r²SCAN gives Sr5Al5Si (P-6m2) a real part of the dielectric constant at a wavelength of 633 nm of 1.0 and an imaginary part of the dielectric function at 633 nm of 21.
r²SCAN predicts that Y6Cu5Au (Cmmm) has a real part of the dielectric constant at a wavelength of 633 nm of -3.5 and an imaginary part of the dielectric function at 633 nm of 5.5.
r²SCAN gives Zr4Sn (Imma) a real part of the dielectric constant at a wavelength of 633 nm of -0.34 and an imaginary part of the dielectric function at 633 nm of 22.
r²SCAN predicts that MgZr4C2Bi (P-6m2) has a real part of the dielectric constant at a wavelength of 633 nm of -2.4 and an imaginary part of the dielectric function at 633 nm of 15.